Simulation summary

crystal; symmetry; theory; enthalpy of formation [eV atom⁻¹]
cubic MgPdTe (magnesium palladium telluride); F-43m; PBEsol; -0.7
IrAg2Cu3; P2/m; HSE06; 0.2